| Formula | Functional | Remark | Result |
|---|---|---|---|
| pseudomorphic Ti on Pd(110) | rev-vdW-DF2 | the same calculation in r2SCAN+rVV10 missed its lab check on wetting | differential formation energy per atom of monolayer 1, unstrained bulk metal reference (wetting if negative) -1.13 eV; Δγ for the first monolayer, bulk-metal reference -1.67 J/m²; adsorption energy per atom of the first monolayer, free-atom reference (positive = exothermic) 6.52 eV; burial energy per atom of the first monolayer, below the substrate's top layer -0.86 eV |
| Co on Rh(110) in pseudomorphic registry | r2SCAN+rVV10 | this method missed its lab check on wetting; the slab's magnetism may be an artefact; the reference is hcp Co, though this method puts fcc lower | differential formation energy per atom of monolayer 1, unstrained bulk metal reference (wetting if negative) -0.16 eV; ΔE per atom for adding monolayer 2 from unstrained bulk metal 0.28 eV; Δγ for the first monolayer, bulk-metal reference -0.25 J/m² |
| coherent Zr/TaC(100) film-substrate system, with Zr strained to the bare substrate | rev-vdW-DF2 | the same calculation in r2SCAN+rVV10 missed its lab check on wetting | differential formation energy per atom of monolayer 1, unstrained bulk metal reference (wetting if negative) -0.37 eV; ΔE per atom for adding monolayer 2 from unstrained bulk metal 0.00 eV; ΔE per atom for adding monolayer 3 from unstrained bulk metal -0.02 eV; Δγ for the first monolayer, bulk-metal reference -0.59 J/m²; adsorption energy per atom of the first monolayer, free-atom reference (positive = exothermic) 6.72 eV |
| Ag on Ir(111) in pseudomorphic registry | PBEsol | the same calculation in r2SCAN+rVV10 missed its lab check on wetting | differential formation energy per atom of monolayer 1, unstrained bulk metal reference (wetting if negative) -0.24 eV; ΔE per atom for adding monolayer 2 from unstrained bulk metal 0.02 eV; ΔE per atom for adding monolayer 3 from unstrained bulk metal 0.07 eV; Δγ for the first monolayer, bulk-metal reference -0.59 J/m²; adsorption energy per atom of the first monolayer, free-atom reference (positive = exothermic) 3.32 eV; burial energy per atom of the first monolayer, below the substrate's top layer 0.94 eV |
| pseudomorphic V on TiN(111) with 1 ML O in place of the next N layer | rev-vdW-DF2 | the same calculation in r2SCAN+rVV10 missed its lab check on wetting; an idealized termination | differential formation energy per atom of monolayer 1, unstrained bulk metal reference (wetting if negative) 1.55 eV; Δγ for the first monolayer, bulk-metal reference 3.22 J/m² |
| coherently strained V film on fcc-Co(111) | RPBE | the same calculation in r2SCAN+rVV10 missed its lab check on wetting | differential formation energy per atom of monolayer 1, unstrained bulk metal reference (wetting if negative) 0.46 eV; ΔE per atom for adding monolayer 2 from unstrained bulk metal 0.16 eV; ΔE per atom for adding monolayer 3 from unstrained bulk metal 0.25 eV; Δγ for the first monolayer, bulk-metal reference 1.34 J/m²; adsorption energy per atom of the first monolayer, free-atom reference (positive = exothermic) 4.37 eV |
| pseudomorphically strained Ru thin film on an adsorbate-free cubic TaN(100) substrate | PBEsol | the same calculation in r2SCAN+rVV10 missed its lab check on wetting; depends on the slab's thickness, as the crystal is unstable; a layer relaxed to another structure in this method; a soft, vacancy-free slab, unlike the real crystal; the slab's layers can slide, which moves energies by 0.2 eV | differential formation energy per atom of monolayer 1, unstrained bulk metal reference (wetting if negative) 1.16 eV; Δγ for the first monolayer, bulk-metal reference 1.93 J/m²; adsorption energy per atom of the first monolayer, free-atom reference (positive = exothermic) 6.61 eV |
| Os grown pseudomorphically on clean θ-TaN(0001) with Ta termination | RPBE | the same calculation in r2SCAN+rVV10 missed its lab check on wetting | differential formation energy per atom of monolayer 1, unstrained bulk metal reference (wetting if negative) -0.11 eV; ΔE per atom for adding monolayer 2 from unstrained bulk metal 0.45 eV; ΔE per atom for adding monolayer 3 from unstrained bulk metal 0.15 eV; Δγ for the first monolayer, bulk-metal reference -0.24 J/m²; adsorption energy per atom of the first monolayer, free-atom reference (positive = exothermic) 7.70 eV |